With r2SCAN, we obtain for InPt4Sn in Cm a net moment of 0.00 μB/atom.

Calculations on B4Co2MoTa3 in Pmm2 with r2SCAN yield a net moment of 0.00 μB/atom.

With r2SCAN, we obtain for C2TiV in R-3m a net moment of 0.00 μB/atom.

As measured, Co0.5Ni0.5 (alloy, Fm-3m) has a saturation moment per atom of 1.14 μB. With r2SCAN, we obtain for CoNi in Pmma a net moment of 1.32 μB/atom.

With PBEsol, we obtain for keatite (silicon(IV) oxide) a net moment of 0.00 μB/atom.

With r2SCAN, we obtain for Ga4NTi8 in P4/mbm (remark: the magnetic order is undecided) a net moment of 0.06 μB/atom.

With r2SCAN, we obtain for GeTa2 in I4/mcm a net moment of 0.00 μB/atom.

With r2SCAN, we obtain for C3Hf2W in P63/mmc a net moment of 0.00 μB/atom.